Task: estimate the Boltzmann equation in PET-MAD, on a structure that the potential relaxed and DFT didn't result for AlLaB$_2$O$_6$ [R-3] (temperature: 300).
Answer: ratio of coherences' conductivity κ$_C$ to total lattice thermal conductivity at 300 K (Boltzmann equation, machine-learned force field) 17.01 %, τ$_{4ph}$⁻¹/τ$_{tot}$⁻¹ for heat-carrying phonons at T = 300 K (machine-learned potential, Boltzmann equation) 9.4 %, MFP below which phonons contribute 50% of κ$_{lat}$ at 300 K (ML potential, BTE) 3.4 nm, aa component of the lattice thermal conductivity tensor at 300 K (phonon Boltzmann equation, ML interatomic potential) 3.41 W/mK, MLIP-based phonon thermal conductivity in the b direction at 300 K from Boltzmann transport theory 3.41 W/mK and c-axis lattice thermal conductivity at 300 K from the Boltzmann transport equation with a machine-learned potential 2.28 W/mK

Task: estimate the r2SCAN, quasi-harmonic to first order result for cobalt dioxide [Pnma].
Answer: direction-averaged linear expansion coefficient α$_L$(300 K) computed with the r2SCAN functional 6.0 ppm/°C, mean linear CTE (300–1000 K, r2SCAN) 8.1 ppm/°C, mode-averaged Grüneisen parameter at 300 K calculated with the r²SCAN functional 0.74 and constant-volume thermal pressure coefficient at 300 K from the r2SCAN functional 2.21 MPa/K

Q: What does r2SCAN meta-GGA give for HfPr$_2$As$_2$F$_4$ [P-3m1]?
A: The static ε$_r$ is 32.0.

Q: What does r2SCAN meta-GGA give for lanthanum bismuth hafnium oxide (LaBiHf$_2$O$_7$) [P4$_3$]?
A: The ΔH$_f$ is -3.25 eV/atom.

In the lab, LaP (NaCl type, Fm-3m) shows a formation enthalpy of -72.2 kcal/mol.
Q: What does r2SCAN meta-GGA give for LaP [P63/mmc]?
A: The ΔH$_f$ is -1.79 eV/atom.

Task: estimate the r2SCAN meta-GGA result for the (0001) face of copper zinc sulfide (CuZnS$_2$) [P3m1].
Answer: surface formation energy 0.55 J/m²

Q: What does PBEsol+U give for calcium iron oxide (Ca$_4$FeO$_5$) [C2/m]?
A: The high-frequency dielectric constant is 4.18, the lowest optic-mode frequency ω$_{opt}$,min is 99 1/cm, the maximum phonon frequency ω$_{max}$ at Γ (with NAC) is 582 1/cm and the polar coupling factor 1/ε(∞) − 1/ε(0) is 0.193.

Task: estimate the perturbation theory (r2SCAN) result for cesium copper niobium telluride (Cs$_2$Cu$_7$Nb$_3$Te$_{12}$) [Imm2] (temperature: 300, bands: hse06, carriers: electrons, doping: 19).
Answer: high-frequency dielectric constant ε$_∞$ used in the AMSET calculation 7.2

Task: estimate the a learned potential result for barium gold arsenide (Ba$_2$AuAs) [Fm-3m] (pair: As Au).
Answer: minimum ΔE$_{swap}$ for one atom pair (MLIP energies and geometries, no DFT relaxation) 1.05 eV and E(lowest other ordering) − E(crystal) from an ML potential (ML-relaxed cells without DFT relaxation, smallest cells only unless clearly negative in another) 25 meV atom⁻¹

Q: What does r2SCAN+rVV10 give for wurtzite BeS [P63mc] (temperature: 300, grain: 20)?
A: The r2SCAN Boltzmann-transport lattice thermal conductivity κ$_l$ along the best-conducting direction at 300 K is 130.07 W/mK, the average lattice thermal conductivity κ$_L$ at 300 K without isotope scattering (Boltzmann transport equation, r2SCAN) is 137.40 W/mK, the relative weight of four-phonon processes in the scattering of heat-conducting phonons at 300 K (r2SCAN Boltzmann transport) is 5.0 %, the phonon mean-free-path at a normalised accumulated thermal conductivity of 0.5 at 300 K (Peierls–Boltzmann equation, r²SCAN) is 171.1 nm, the a-axis lattice thermal conductivity at 300 K (r2SCAN, phonon BTE) is 130.07 W/mK and the BTE-calculated b-direction phonon thermal conductivity κ$_{ph}$ at 300 K in r2SCAN is 130.07 W/mK.

Q: What does AMSET (on HSE06's bands) give for RbZnInAs2 [Pnma] (wavelength: 940, thickness: 600, diameter: 5, bias: 1.2, gap: HSE06, bands: hse06)?
A: The electron mobility in the photodiode is 1454.5 cm2/V·s and the μ$_h$ (photodiode) is 127.9 cm2/V·s.

Task: estimate the r2SCAN meta-GGA result for CaNi5O10 [C2/m].
Answer: largest atomic magnetic moment 1.56 μB, magnetisation μ$_{0M}$ 0.00 T and energy advantage of parallel spin alignment over the best alternative arrangement -5 meV per magnetic atom